Computed values

Within DFT (LDA), vanadium monoselenide (P63/mmc) (lattice fixed to that of VP) is found to have a density of states within about 0.2 eV of the Fermi level of 0.672 states/eV per atom and a mean Fermi velocity of 3.985 10⁵ m/s.

AlCu (P63/mmc) was studied in DFT-PBE, where its density of states within about 0.2 eV of the Fermi level equals 0.257 states/eV per atom and its mean Fermi velocity equals 7.912 10⁵ m/s.

L12 LaPd3 (Pm-3m) (-2.4% biaxial strain in the (001) plane) was studied in DFT-PBE, where its density of states within about 0.2 eV of the Fermi level equals 0.253 states/eV per atom and its mean Fermi velocity equals 7.169 10⁵ m/s.

Within AM05, HfZrGeSi (P4/mmm) is found to have a density of states within about 0.2 eV of the Fermi level of 0.244 states/eV per atom and a mean Fermi velocity of 4.083 10⁵ m/s.

rock-salt scandium arsenide (Fm-3m) (+2.4% isotropic strain within the (001) plane) was studied in DFT-PBEsol, where its density of states within about 0.2 eV of the Fermi level equals 0.139 states/eV per atom, its Drude plasma energy (mean over directions) equals 2.942 eV, its Drude plasma energy (in the basal plane) equals 2.877 eV, its Drude plasma energy (along c) equals 3.068 eV, its resistivity times mean free path, ρλ (mean over directions) equals 40.78 10⁻¹⁶ Ω m² and its resistivity times mean free path, ρλ (in the basal plane) equals 42.38 10⁻¹⁶ Ω m².

A15 Nb3Sn (Pm-3n) (+0.5% biaxial strain in the (001) plane) was studied in DFT (LDA), where its density of states within about 0.2 eV of the Fermi level equals 1.387 states/eV per atom.

hexagonal rhenium diboride (P63/mmc) was studied in vdW-DF-C09, where its density of states within about 0.2 eV of the Fermi level equals 0.211 states/eV per atom.

Within DFT-PBEsol, HfNNb (P3m1) is found to have a density of states within about 0.2 eV of the Fermi level of 0.236 states/eV per atom, a mean Fermi velocity of 3.587 10⁵ m/s, a shear modulus (Hill average) of 117.4 GPa, a Young's modulus (Hill average) of 300.2 GPa, an elastic constant C11 of 406.1 GPa and an elastic constant C12 of 143.3 GPa.